Simulation summary

According to HISS, Al2MoNi (P4/mmm, No. 123) has a volume of 13.3 Å³ per atom. According to DFT (r2SCAN), CHf3Mg (Pm-3m, No. 221) (at the lattice parameters of MgTi3C) has a mean distance to the nearest neighbour of 2.299 Å and a mean distance from the Hf site to its 2 nearest neighbours of 2.123 Å. According to optPBE-vdW, Al2NiRh (Cmmm, No. 65) (remark: without LO-TO splitting) has a highest zone-center phonon of 340 cm⁻¹. According to hybrid DFT (HSE06), AgAl2Hf2Ni3 (P-4m2, No. 115) has a density of states within about 0.2 eV of the Fermi level of 0.477 states/eV per atom. According to DFT (r2SCAN), CsRbCaFI3 (Imm2) has a volume of 40.0 Å³ per atom. At the PET-OMat-S (machine-learned potential) level, Mg2Sc2MoWO8 (C2/m) (at 10 GPa) (remark: not the ground state; doubtful: it relaxed to a cell whose proportions differ from the given one's by over 8%) shows a volume of 11.8 Å³ per atom. According to optB88-vdW, Ta2W2Mo (I4mm) (remark: doubtful: it includes the strain energy of another functional's geometry) has a formation energy of -0.14 eV per atom. According to hybrid DFT (HSE06), InAl2 (C2/m) (remark: doubtful: it relaxed to a cell whose proportions differ from the given one's by over 8%) has a formation energy of 0.14 eV per atom. At the PET-OMat-S+D3(BJ) (machine-learned potential) level, SSeSn (I2_12_12_1, No. 24) (remark: doubtful: it relaxed to a cell whose proportions differ from the given one's by over 8%) shows a formation energy of -0.36 eV per atom. According to hybrid DFT (HSE06), AlSiTe (R-3m, No. 166) (under +4.5% shear between [1-100] and [0001]) has a calculated band gap of 1.34 eV. According to optB88-vdW, CuPdSr2 (R3m, No. 160) has a density of states within about 0.2 eV of the Fermi level of 0.576 states/eV per atom and a mean Fermi velocity of 5.180 10⁵ m/s. At the DFT (r2SCAN) level, Ba2CuGe6Ni (Amm2, No. 38) (P = 2 GPa) shows a longest distance from Ge to its first shell of neighbours of 2.724 Å and a change in volume of -2.664 %.